Crystal	Symmetry	Method	DOS near E$_{F}$ (about ±0.2 eV) [states/eV per atom]
Co2Sn3	P-3m1	LDA (VWN)	0.552